Mo4Gd2O15(1-10) surface (P-1, no. 2) / PET-MAD, on structures that it relaxed and DFT didn't (remark: on (1−10), C next to Gd, H to O) / energy barrier for dissociating gaseous CH4 on the surface from a machine learning force field (MLFF), with structures optimised by the same model 0.84 eV / ΔE‡(CH4* dissociation, MLIP//MLIP) 1.36 eV / MLIP transition-state energy for CH4 dissociation on MLIP-relaxed structures 0.84 eV / machine-learned force field (MLFF) energy of side-by-side CH4 dissociation products at MLFF-optimized geometries 0.76 eV
AlZn3Zr2(0001) surface (R-3m, no. 166) / PET-MAD, on structures that it relaxed and DFT didn't (remark: on the Zr side of (0001), next to Zr) / energy barrier for dissociating gaseous CH4 on the surface from a machine learning force field (MLFF), with structures optimised by the same model 0.26 eV / ΔE‡(CH4* dissociation, MLIP//MLIP) 0.80 eV / MLIP transition-state energy for CH4 dissociation on MLIP-relaxed structures 0.26 eV